Computed values

compound	space group	case	theory	calculated band-gap energy [eV]
orthorhombic lanthanum palladium gallium silicide (LaPdGa$_2$Si)	Imm2	(1 0 0) surface plane, film thickness 12.5 Å	WC	0.00
Ac2S2Te	P-3m1	(11-20) surface, 9.7 Å film	HSE06 hybrid DFT	2.74
monoclinic strontium vanadium oxide (SrV$_2$O$_6$)	C2/m	-	DSH	4.85
triclinic ordered Ta$_{1.25}$Nb$_{0.75}$O$_3$	P1	-	HSE06 hybrid DFT	0.97
monoclinic lanthanum platinum silicide (La$_3$Pt$_2$Si$_4$)	C2/m	(1 1 0) surface plane, film thickness 7.8 Å	vdW-DF-cx	0.00
ZrTeHI	R3m	-	HSE06+D3(BJ)	1.85
Y4IrAg3	P4/mmm	(110) surface, 12.4 Å film	HSE06 hybrid DFT	0.00
cubic hafnium ruthenium carbide (Hf$_2$Ru$_6$C)	Fm-3m	(1 1 1) surface plane, film thickness 9.1 Å	r2SCAN meta-GGA	0.00